Computed values

According to DFT (PBEsol), interstitial Sb in c-BN (in the lowest form on its migration path) (remark: a rival form or path lies close; not checked against measurements) has a relaxation volume (charge state -1, electron reservoir at the VBM) of 28.9 Å3 and a ΔV_rel (q = -1, EF = EC) of 28.5 Å3. According to r2SCAN+rVV10, the band of the torsion of OH bonded to Hf (one mode per cell) at the reacting site before the step Hf-O-H* + Zr(NMe2)4 → Hf-O-Zr(NMe2)3* + HNMe2 (earlier: HfCl4 binds at O-H and loses Cl as HCl, then H2O replaces the grafted group's Cl with OH, releasing HCl (three times)) on α-cristobalite SiO2(101) with 4.9 single silanols per nm² (1.6 nm² cell) (remark: not checked against measurements; less sure, as it couples to atoms that were held) has an out-of-plane IR intensity per cell of 24 km/mol. According to r2SCAN+rVV10 on r2SCAN geometries, cleavage along the (111) plane of BeSe in #216 (cut between atomic planes 2.24 Å apart, with Be outermost on one side and Se on the other) (remark: not checked against measurements; may depend on the slab's thickness) has a relaxed work of separation W_sep in the 1×1 surface cell (both surfaces combined) of 3.76 J/m² and an ideal work of separation W_sep to create two unrelaxed surfaces of 4.00 J/m². At the r2SCAN+rVV10 level, the reaction Si-O + HBr → Si-Br + H-O of one molecule with one Si-O bond in amorphous Si40O70 cell representing SiOₓ at x = 1.75 (at one 1.63 Å bond picked as typical, with the attacked Si bonded to 4 O, and the leaving O to 2 Si at an angle of 137° to the bond) (remark: barely checked against measurements; the glass is a bond-switching model; probably about 0.2 eV too low, to judge by coupled cluster on molecules) shows a transition state energy ETS (referenced to the free gas and pristine glass) of 1.51 eV and a barrier height from the molecule's lowest-energy configuration adjacent to the bond of 1.67 eV. According to r2SCAN on HSE06 geometries, Co on the Si site in Si2N2O in #36 (charge +1, spin 3, about C1 symmetry, nucleus: Si with 1 O at 1.63 Å and 3 N at 1.71 Å, 3.18 Å from the atom with the most spin) has an atomic spin population (Voronoi partitioning) of 0.008 electrons. At the HSE06 hybrid DFT level, Al on La's site next to Zr on La's site in hexagonal La2O3 in P-3m1 (charge 0, spin 1/2, about Cs symmetry, nucleus: Zr with 5 O at 2.05 to 2.34 Å and 1 Al at 3.12 Å, part of the defect and with the most spin) (remark: hardly checked against measurements for such a metal; this charge is never the stable one; much of the isotropic part may be the PAW potential's error; the isotropic part is numerically unsure by about 3 MHz; the orbital term is left out, and may be large; the isotropic part lacks core polarization) shows a ⁹¹Zr hyperfine interaction tensor eigenvalue closest to zero of -143 MHz, a ⁹¹Zr principal hyperfine coupling constant of intermediate magnitude of -148 MHz and a zirconium-91 principal hyperfine coupling (largest in magnitude) of -160 MHz. According to DFT-LDA, polar orthorhombic (Pca21) HfO2 with Y on 6.25% of the cation sites and compensating vacancies on 1.56% of the O sites ((001) film at -2% biaxial strain, one quasi-random Hf30Y2O63 cell, uniform polarization reversal with oxygen crossing the cation planes, through Pbcm) (remark: the same calculation in r2SCAN+rVV10 missed its lab check; real films switch at far lower fields) has a forward-switching intrinsic Ec, from the steepest gradient of the energy–polarization path of 22.2 MV/cm and a backward intrinsic coercive field (maximum-slope estimate from the switching path) of 22.6 MV/cm. At the r2SCAN meta-GGA level, S-substituted polar orthorhombic HfO2 (Pca2_1) with S on 6.25% of the anion sites (stress-free, Hf32O60S4 cell) (remark: not checked against measurements) shows an isotropic aggregate bulk modulus, (KV + KR)/2 of 205 GPa and a shear modulus G (VRH) of 96 GPa. According to r2SCAN molecular dynamics, one impact of a neutral 25 eV C atom on rearranged form of bare β-Si3N4(0001) (incident along the normal, on a line that passes 1.78 Å from N 0.8 Å below the top and 0.46 Å from Si 1.9 Å below the top, slab at 0 K, depths below the host's highest atom, negative above it) (remark: one trajectory, not a mean) has a projectile kinetic energy at 20.5 fs of 6.86 eV, a projectile kinetic energy at 26.3 fs of 7.84 eV, a projectile kinetic energy at 74.5 fs of 5.78 eV, a projectile kinetic energy at 171.4 fs of 1.54 eV, a projectile kinetic energy at 292.5 fs of 1.80 eV and a projectile kinetic energy at 450.8 fs of 0.51 eV. At the r2SCAN+rVV10 level, an Ir(001) top electrode / P4mm PbTiO3(001) / SrO-terminated SrRuO3(001) bottom electrode stack under short-circuit conditions (17 cation planes thick, ending in TiO2, cubic perovskite SrRuO3 and fcc Ir strained to fit the film, abrupt single-domain model, polarized away from the top interface, reached by spontaneous reversal from the opposite polarity, at the interface that the polarization points toward) (remark: not checked against measurements; the film reconstructed here) shows an areal density of Ti(film)–Sr(electrode) contacts of 26.6 per nm², a minimum distance between Ti in the film and Sr in the electrode of 3.45 Å, an avg. contact length, film Ti to electrode Sr of 3.45 Å, an areal density of Pb(film)–Sr(electrode) contacts of 6.6 per nm², a minimum distance between Pb in the film and Sr in the electrode of 4.00 Å and an avg. contact length, film Pb to electrode Sr of 4.00 Å. At the BEEF-vdW on rev-vdW-DF2 geometries level, an ordered monolayer of the thiol C4H10S (R-SH → RS* + H*, R = butyl, H* on a surface anion) on bare tetragonal SrTiO3(001), TiO2-ended (remark: not checked against measurements; a small difference, which magnifies errors; at one density or more, protons moved, so the layer isn't quite the equation's product) shows a reaction energy per additional molecule as coverage goes from 3.30 to 4.95 nm⁻² (negative if favourable) of -0.9 eV. At the level of a mean-field microkinetic model on RPBE//rev-vdW-DF2 (worse than guessing on published processes), thermal Ir ALD (precursor: Ir(COD)Cp, reactant: O2, substrate: Ir(100)) (doses: 10 Pa for 2 s then 100 Pa for 10 s, with 5 s purges, cod: 1,5-cyclooctadiene) (remark: this model missed its lab check; the model has no sink for the precursor's carbon, so any that stays limits growth; etching; that may be false, as this functional puts deposition too far uphill; etching may be this functional's error) shows a net growth per cycle of iridium at a deposition temperature of 100 °C of -20000 atoms/nm², a net growth per cycle of iridium at a deposition temperature of 200 °C of -1.2e+07 atoms/nm², a net growth per cycle of iridium at a deposition temperature of 300 °C of -8.8e+06 atoms/nm² and a net growth per cycle of iridium at a deposition temperature of 400 °C of -6.5e+06 atoms/nm².